Calculated properties

Compound, Symmetry, Functional, Result
monoclinic K3AlGa2Sb3H3, Cm, DFT (r2SCAN), mean electronic relative permittivity 7.069; long-wavelength refractive index (mean over directions) 2.659
tetragonal Lu2VAsO8, I-4m2, LDA+U, mean electronic relative permittivity 4.141; long-wavelength refractive index (mean over directions) 2.035; birefringence (extraordinary less ordinary index) 0.172